Simulation summary

With HSE12, we obtain for trigonal MnHfSb<sub>2</sub> (space group #164) a density of states within about 0.2 eV of the Fermi level of 0.268 states/eV per atom, a spin polarisation near the Fermi level of -4.81 % and a largest spin moment on one atom of 4.206 μB.
With DFT (r2SCAN), we obtain for the (100) surface of Y2RhNiAl (space group Imm2) (6.2 Å film) a density of states within about 0.2 eV of the Fermi level of 0.645 states/eV per atom.
Calculations on La2AsBi (space group R-3m) with DFT (r2SCAN) yield a density of states within about 0.2 eV of the Fermi level of 0.090 states/eV per atom.
Calculations on a (010) film of TiV<sub>6</sub>Mo<sub>5</sub> (roughly 13 Å in thickness, a {110} face of the cubic parent, outermost vanadium substituted with tantalum) with hybrid DFT (HSE06) yield a density of states within about 0.2 eV of the Fermi level of 0.825 states/eV per atom.
With rev-vdW-DF2, we obtain for hexagonal NbAu<sub>2</sub> (11-20) (space group #191) (d<sub>slab</sub> = 9.2 Å) a density of states within about 0.2 eV of the Fermi level of 1.006 states/eV per atom.
Calculations on a (110) film of CoPt<sub>2</sub>Cu (thickness t ≈ 8 Å) with vdW-DF2 yield a density of states within about 0.2 eV of the Fermi level of 1.107 states/eV per atom, a spin polarisation near the Fermi level of -49.60 % and a largest spin moment on one atom of 1.942 μB.
With DFT (r2SCAN), we obtain for tetragonal TiIr<sub>4</sub>Al<sub>5</sub> (110) (space group #123) (d<sub>slab</sub> = 6.2 Å) a density of states within about 0.2 eV of the Fermi level of 0.627 states/eV per atom.
Calculations on a (10-11) film of HfB<sub>2</sub> (~15 Å thick, outermost Hf replaced by Ti) with N12 yield a density of states within about 0.2 eV of the Fermi level of 0.200 states/eV per atom.
With hybrid DFT (HSE06), we obtain for the (10-10) surface of Sc3CuZn3Si2 (space group P-62m) (11.1 Å film) a density of states within about 0.2 eV of the Fermi level of 0.392 states/eV per atom.
With hybrid DFT (HSE06), we obtain for orthorhombic VHf<sub>3</sub>NbC<sub>5</sub> (space group #44) a density of states within about 0.2 eV of the Fermi level of 0.226 states/eV per atom.
Calculations on trigonal Ag<sub>3</sub>ZnAl<sub>6</sub> (space group #164) with DFT (r2SCAN) yield a density of states within about 0.2 eV of the Fermi level of 0.279 states/eV per atom.
Calculations on a (001) film of CeSbTe (~9 Å thick, outermost Te replaced by Se) with PBEsol+SOC yield a density of states within about 0.2 eV of the Fermi level of 2.941 states/eV per atom, a largest spin moment on one atom of 0.608 μB and a largest orbital moment on one atom, in size of 0.931 μB.
Calculations on a (100) film of NbPt<sub>3</sub> (~9 Å thick, outermost Pt replaced by Pd) with DFT-PBEsol yield a density of states within about 0.2 eV of the Fermi level of 0.765 states/eV per atom.
Calculations on the (100) surface of BaPd2Sb2 (space group P4/nmm) (7.1 Å film) with r2SCAN+SOC yield a density of states within about 0.2 eV of the Fermi level of 0.666 states/eV per atom.
Calculations on tetragonal FeCo<sub>3</sub>Ga<sub>2</sub> (110) (space group #123) (d<sub>slab</sub> = 4.0 Å) with DFT (r2SCAN) yield a density of states within about 0.2 eV of the Fermi level of 0.562 states/eV per atom, a spin polarisation near the Fermi level of -31.22 % and a largest spin moment on one atom of 2.995 μB.
With r2SCAN+D3(BJ), we obtain for a sheet of HfZrTiTe6 (space group Cm) (1 layer) a density of states within about 0.2 eV of the Fermi level of 0.297 states/eV per atom.